compound & space group & system & method & remark & effective mass of electrons [mₑ] & experimental value \\
\hline
chalcopyrite GaCuS₂ & - & -2% uniaxial strain parallel to [110] & PBEsol+D3 & - & 0.13 & unstrained GaCuS2 (I-42d): electron mass 0.13 m_e (phase-shift-difference) \\
SbOBr & P4/nmm & +1.5% biaxial strain in the (001) plane & HSE06+D3 & - & 0.35 & - \\
ZnCdMg₄S₆ & P2/m, no. 10 & external pressure of 8 GPa & HSE06 & - & 0.31 & - \\
monoclinic Cu₂GeS₃ & Cc, no. 9 & -1% (100) biaxial strain & PBEsol & doubtful: the gap is so narrow that the bands may be inverted & 0.07 & - \\
C₈H₁₄O₆Te₂ & P1̄, no. 2 & - & r2SCAN+D3(BJ)-ATM & - & 1.77 & - \\
GeS₂ & Ibam, no. 72 & - & vdW-DF-cx & - & 0.60 & - \\
C₂₂Cl₁₄ & C2/m, no. 12 & - & PBEsol+D3(BJ) & - & 1.44 & - \\
C₆H₁₆B₂Cl₄N₂ & P1̄, no. 2 & +4.5% (001) biaxial strain & rVV10 & - & 1.13 & - \\
RbGeCl₃ & Pmn2₁, no. 31 & - & r2SCAN & - & 0.90 & - \\
LaSr₂O₃F & P4/nmm, no. 129 & - & optPBE-vdW & - & 0.48 & - \\
YHCl₂ & P6₃/mmc, no. 194 & +1% uniaxial deformation along [11̄00], cell otherwise fixed & LDA & - & 0.73 & - \\
ScCa₂BaO₄F & I4/mcm, no. 140 & - & PBEsol & - & 0.86 & - \\
lapieite (NiCuSbS₃) & - & - & PBEsol & doubtful: the gap is so narrow that the bands may be inverted & 0.39 & - \\
PbCsSb & P6₃mc, no. 186 & - & vdW-DF-C09 & doubtful & 0.36 & - \\
ZrTiPd2Si2 & R3m & +2.4% biaxial strain in the (11-20) plane, other dimensions held & AM05 & doubtful & 0.99 & - \\
H6SeSBr2 & R3m & - & LDA & - & 0.32 & - \\